Simulation summary

When one He atom in a-SnO2 (at one cell's lowest site, centred 2.7 Å from the nearest atom of the undisturbed glass, closest contact He to O 2.71 Å) is calculated with r2SCAN+rVV10 (remark: not checked against measurements; a learned potential made the glass), the solution energy (from the free gas, negative if bound) is -0.02 eV and the zero-point correction to the solution energy is 0.02 eV.
We ran r2SCAN on HSE06 geometries on a defect pair of a phosphorus dopant on a silicon site and a nitrogen dopant on an oxygen site in zirconium orthosilicate in I41/amd (charge -1, spin 1/2, about C1 symmetry, nucleus: O with 1 Si at 1.61 Å and 2 Zr at 2.19 to 2.22 Å, 2.22 Å from the atom with the most spin) (remark: this charge is never the stable one; the sign means little, as η is near 1) and found that its quadrupole coupling eQVzz/h of ¹⁷O is -2.53 MHz.
We ran r2SCAN+rVV10//rev-vdW-DF2 on Co(acac)3 adsorbed on Co/Si-terminated CoSi(100) precovered with 14.1 Si per nm² (1.56 nm² cell, acac: acetylacetonate) (remark: the same calculation in rev-vdW-DF2 missed its lab check on clean surfaces; the surface itself rearranges; the energy of spin polarization is rev-vdW-DF2's; the slab's lower magnetic state isn't used) and found that its adsorption energy (negative if bound) is -0.86 eV and its change in adsorption energy from the clean surface (positive if weaker) is 1.68 eV.
When an ordered monolayer of the phosphonic acid C12H27O3P (R-PO(OH)2 → RPO3H* + ½ H2, R = dodecyl) on bare ZrN(100) (3.18 molecules per nm², 1 per cell) is calculated with optB88-vdW on rev-vdW-DF2 geometries (remark: this kind of calculation missed its lab check; such changes were mostly too negative; noisy by about 0.05 eV), the change in work function on coating is 0.21 eV.
We ran HSE06 on r2SCAN+rVV10 geometries on monolayer NbOI2 in the NbOI2-type structure (at +4% strain along the metal-oxygen chain axis with the other axis held, relaxed from a polar start) (remark: not checked against measurements) and found that its in-plane 2D polarization is 205 pC/m and its effective charge of a metal atom over its polar displacement is 8.0 e.
When an O atom (bonded to 3 In and 1 Zn; 3.75 Å from the defect) at interstitial H (charge -1; as a hydroxyl; nearest metals Zn at 2.2 Å, In at 2.3 Å, In at 2.4 Å, In at 2.6 Å and Zn at 2.7 Å) in amorphous oxide of In and Zn in the atomic ratio 2:1 is calculated with r²SCAN (remark: such values missed their lab check; a learned potential made the glass; it may ionize in a larger cell; metals trap two of the electrons, and in HSE06 such forms are almost never as stable as charge +1; includes a lasting rearrangement of the glass), the quadrupole coupling C_Q of ¹⁷O is 2.05 MHz and the field-gradient asymmetry η is 0.39.
We ran RPBE//r2SCAN+rVV10 on the etch step Cl2(g) → 2 Cl (each on 1 Si) (Cl2 breaking its Cl-Cl bond) on 4H-SiC(11-20), bare (1.07 nm² cell) (remark: not checked against measurements) and found that its adsorption energy before reaction (negative if bound) is -0.18 eV.
When [WF2(OH)3(H2O)]- (solvent: water) (octahedral, triplet) is calculated with ωB97M-V/SMD//B3LYP-D4 with no outer waters, the Wiberg bond order from W to F is 0.47, the lowest Wiberg bond order from W to hydroxide is 0.70, the highest Wiberg bond order from W to hydroxide is 0.82 and the Wiberg bond order from W to water is 0.24.
We ran rev-vdW-DF2 on Al(C2H5)2(Cp)(ads) → Al(C2H5)2(ads) + Cp(ads) on NiAl(110) with Al/Ni termination (remark: this method missed its lab check; an adsorbate's ring lies on the surface, and has nearly left its metal; no saddle was found on the path) and found that its energy of the proposed path's top above the adsorbed reactant is 0.12 eV.
When a defect pair of an interstitial hydrogen atom and a zirconium dopant on an yttrium site in C-type yttria (charge -1, C1 symmetry, local vibrational mode: the highest of 3) is calculated with HSE06 at r2SCAN's lattice, the harmonic wavenumber is 1180 cm-1.
When a free-standing (101) slab of monoclinic (P21/c) ZrO2 with 8 cation layers (with 3 H2O taken up on each face per 42 Å² cell) is calculated with r2SCAN on r2SCAN+rVV10 geometries (remark: the same calculation in r2SCAN+rVV10 missed its lab check), the surface energy (mean of both faces, relative to the crystal and free H2O at 0 K) is -0.01 J/m² and the energy change from the bare film (per H2O taken up, negative if favorable) is -1.475 eV.
When the reaction Cu(Cp)* → Cu* + (Cp)* on Al/Cu-terminated θ-CuAl2(101) is calculated with rev-vdW-DF2 (remark: this method puts whole depositions too far uphill), the reaction energy (each species adsorbed separately) is 0.09 eV.
We ran LAK on r2SCAN geometries on an O atom (bonded to 2 In and 1 Ga; 3.29 Å from the defect) at an O vacancy holding one H (charge -1; as H on metal; the missing O was bonded to 3 In; nearest metals In at 1.9 Å, In at 2.0 Å, In at 2.4 Å, In at 3.0 Å and Ga at 3.5 Å) in amorphous InGaZnO_x (In/Ga/Zn molar ratio 3/2/1) (remark: such values missed their lab check; a learned potential made the glass; metals trap two of the electrons, and in HSE06 such forms are almost never as stable as charge +1) and found that its quadrupole coupling C_Q of ¹⁷O is -4.23 MHz.
We ran r2SCAN+rVV10 with HSE06 band edges on a scandium dopant on a bismuth site in tellurobismuthite (bismuth(III) telluride) (remark: this method missed its lab check) and found that its only stable charge is 0.00 e.
We ran PBE0-D3(BJ) on r2SCAN+rVV10 geometries on one Ar atom in a-LaAlO3 (at one cell's bottleneck, in a ring of 3 Al, 2 La and 5 O atoms, centred 1.95 Å from the nearest atom of the undisturbed glass, closest contact Ar to O 2.56 Å) (remark: not checked against measurements; a learned potential made the glass; bonds of the glass change) and found that its barrier to permeation (highest point of the easiest path through the glass, relative to the free gas) is 2.71 eV and its barrier to diffusion (highest point of the easiest path through the glass, relative to the lowest site) is 1.89 eV.
We ran r2SCAN with half a core hole on an O atom (neighbours Ga at 1.92 Å (which has 6 O), In at 2.13 Å (6 O), In at 2.20 Å (6 O), In at 2.23 Å (5 O)) in amorphous oxide of In and Ga in the atomic ratio 3:1 (defect-free, quenched sample 6, 1 eV broadening, energy scale calibrated to ZnO's measured peak) (remark: not checked against measurements; a learned potential made the glass) and found that its peak cross-section of the O K-edge absorption (1st of 4 peaks) is 0.65 Mb, its peak cross-section of the O K-edge absorption (2nd of 4 peaks) is 0.81 Mb, its peak cross-section of the O K-edge absorption (3rd of 4 peaks) is 0.79 Mb and its peak cross-section of the O K-edge absorption (4th of 4 peaks) is 1.03 Mb.
We ran r2SCAN+rVV10//rev-vdW-DF2 on the decomposition of surface-bound CH3C(O)O to surface-bound CH2C(O)O and hydrogen adatom on Rh(100) (remark: not checked against measurements) and found that its reaction energy (each species adsorbed separately) is -0.21 eV.
We ran optB88-vdW//rev-vdW-DF2 on SiCl(ads) on Mo3Si(110) with Si termination and a precoverage of 14.8 Si/nm² (1.35 nm² cell) (remark: the same calculation in rev-vdW-DF2 missed its lab check on clean surfaces; the layer has a lower arrangement that the search missed; the clean surface was searched harder than the layer) and found that its change in adsorption energy from the clean surface (positive if weaker) is 0.61 eV.
We ran r2SCAN+rVV10 on the reaction Si-Si + NH3 → Si-NH2 + H-Si of one molecule with one Si-Si bond in Si-rich a-SiN:H with 13 at.% H (Si52N56H16 model) (at one 2.37 Å bond picked as typical, with the attacked Si bonded to 2 N and 2 Si, and the leaving Si to 1 H, 2 N and 1 Si at angles of 100°, 114° and 119° to the bond, with the molecule beside it, before it reacts) (remark: the glass is a bond-switching model) and found that its distance from the attacked Si to the leaving Si is 2.36 Å, its distance from the attacked Si to the molecule's N is 5.60 Å, its distance from the molecule's N to the transferred H is 1.02 Å and its distance from the leaving Si to the transferred H is 5.17 Å.
We ran r²SCAN on an extra Sc atom in organosilicate glass (SiCOH) with one methyl group to each Si (charge +1, mean over cells' lowest sites) (remark: the glass is a bond-switching model) and found that its Bader charge of Sc is 2.07 e and its net spin moment is 0.0 μB.
When the etch step (*Si)2(*SiH)Si(NH2) + HBr(g) → (*Si)2SiBr(NH2) + *SiH2 (HBr breaking the Si-Si dimer bond) on Si(100)-(2×1), with one NH2 and one H on each dimer, and every NH2 on the same side of the row (1.18 nm² cell) is calculated with r2SCAN+rVV10 (remark: this method missed its lab check on barriers; a higher saddle may lie on the way; a proton is already shared or passed in the adsorbed state), the activation barrier (from the adsorbed state) is 1.42 eV.
When the etch step (*Ge)2(*GeH)Ge(OH) + H2O(g) + H2O(g) → (*Ge)2Ge(OH)2 + *GeH2 + H2O(g) (H2O breaking the Ge-Ge dimer bond, with a second H2O as the proton's relay) on H-Ge(100) surface (2×1, 1 H on each dimer atom) (1.28 nm² cell) is calculated with r2SCAN+rVV10, the change in the cell's outward dipole (after the step, with any gaseous product gone, from the surface before the step) is -0.04 e Å.
We ran r2SCAN+rVV10 on wurtzite GaN co-doped with Ca (16.7% of cation sites) and Si (16.7% of cation sites) ((0001) film at 0% biaxial strain, one quasi-random Ga32Ca8Si8N48 cell, lowest unconstrained path found for polarization reversal in 48 formula units) (remark: not checked against measurements) and found that its switching barrier is 88.6 meV per formula unit.
When an O atom (bonded to 3 Ga and 1 Zn; 2.77 Å from the defect) at an O vacancy with one H 2.0 Å away (charge -1; as H on metal; the missing O was bonded to 1 In and 2 Ga; the metals nearest to the vacant site are Ga at 1.5 Å, In at 1.6 Å, Ga at 2.3 Å, Ga at 3.3 Å and Zn at 3.6 Å) in amorphous In-Ga-Zn oxide (In:Ga:Zn = 1:4:1) is calculated with r²SCAN (remark: not checked against measurements; a learned potential made the glass; metals trap two of the electrons, and in HSE06 such forms are almost never as stable as charge +1; without the cell's charged background, about 0.2 eV higher per unit of positive charge; with the core hole its sign may differ), the initial-state O 1s binding-energy shift (relative to its element's mean in the defect-free film) is 0.42 eV and the initial-state O 1s binding-energy shift (relative to the same atom without the defect) is -0.16 eV.